Calculated properties

- InAlTe3 (space group R-3, no. 148): DFT-PBEsol formation energy -0.28 eV per atom
- SnSi2CGe2(010) surface (space group Imm2, no. 44), 7.7 Å film: DFT (LDA) density of states within about 0.2 eV of the Fermi level 0.401 states/eV per atom
- HfNbAl6 (space group C2/m): DFT-PBE (remark: without LO-TO splitting) highest zone-center phonon 338 cm⁻¹
- MoSeTe (space group P3m1, no. 156), free-standing 2D crystal, 4 layers: rVV10 (remark: doubtful) electron affinity 5.19 eV